Computed values

According to DFT (PBEsol), ordered Si$_{2.5}$Ge$_{0.5}$P$_{4}$ in Cc has a volume of 20.1 Å³/atom.
At the PET-MAD-S 1.6 (machine-learned potential) level, ordered Ta$_{0.5}$Nb$_{0.5}$C in P4/mmm shows a compression modulus of 235 GPa.
According to r2SCAN meta-GGA, Sr2FeVO6 in P4/mmm has a net spin moment of 0.39 μ_B/atom.
At the rVV10 level, S$_{10}$Sn$_{4}$Ta in P$\bar{3}$m1 shows a mean density of states in a window of roughly ±0.4 eV centred on E$_{F}$ of 0.175 states/eV per atom.
At the DFT (PBE) level, FH$_{6}$NaO$_{6}$Te in R3 (-2.4% [0001] uniaxial strain, lateral dimensions fixed) shows a strain energy per atom of 1.765 meV atom⁻¹ and a uniaxial stress (+ tensile, − compressive) of -1.865 GPa.
At the DFT (PBEsol) level, N$_{5}$Ta$_{3}$Zr$_{2}$ in R$\bar{3}$m (pressurized to 20 GPa) shows a volume of 10.3 Å³/atom.
According to PBE0, HfSSe in P3m1 (pressurized to 1 GPa) has a computed minimum direct band gap of 3.125 eV.
At the SevenNet-l3i5 (machine-learned potential) level, Nb4InC3 in P63/mmc (+1.6% uniaxial strain along [0001]) shows a volume of 13.7 Å³/atom.